DFT results

At the DFT-PBEsol level, Ba2CaSrTaNbO9 (space group P3m1) (remark: doubtful: the cell and its end members may not have kept one structure) shows a formation energy referenced to the P3m1 phases of Ba3SrTaNbO9 and Ca3SrTaNbO9 of 16.73 meV per atom.
According to DFT-PBEsol, Sc3Au2Cu (space group P4/mmm) has an ab-plane ρ × λ of 9.280 10⁻¹⁶ Ω m², a ρλ along the c-axis of 14.05 10⁻¹⁶ Ω m², a Poisson's ratio ν_H in the Hill approximation of 0.333, a polycrystalline longitudinal elastic wave velocity v_l of 4.275 km/s, a transverse acoustic velocity v_T in polycrystalline form of 2.137 km/s and an elastic-constant Debye temperature T_D of 271.7 K.
According to hybrid DFT (HSE06), Pb3SnTe4 (space group Pm-3m, #221) has an E_form of -0.41 eV atom⁻¹.
At the PET-OMat-S (machine-learned potential) level, TiRuAl2 (space group F-43m) (at 4 GPa) shows a minimum optical phonon frequency ω_min at the Γ point (imaginary modes negative) of 189.9 cm^-1, an average lattice thermal conductivity at 300 K of 12.34 W/mK and an average κ_L at 300 K (isotopically pure) of 12.66 W/mK.
At the DFT-PBEsol level, In2Ga2AlAs5 (space group I-4m2) (+0.8% biaxial strain in the (001) plane) shows a calculated VBM–CBM gap of 0.22 eV.
At the DFT (r2SCAN) level, lanthanum aluminum germanide (LaAlGe) (space group P6/mmm, #191) shows a ρλ along the c-axis of 29.80 10⁻¹⁶ Ω m².
According to hybrid DFT (HSE06), LaPd2Al (space group R-3m) has an E_form of -1.04 eV atom⁻¹.
At the PET-OMat-S (machine-learned potential) level, Pt2Ga2Al (space group P-3m1) shows an elastic modulus C44 of 50.43 GPa, a Poisson's ratio ν_H in the Hill approximation of 0.335, a polycrystalline longitudinal elastic wave velocity v_l of 4.270 km/s, a transverse acoustic velocity v_T in polycrystalline form of 2.125 km/s and an elastic-constant Debye temperature T_D of 277.7 K.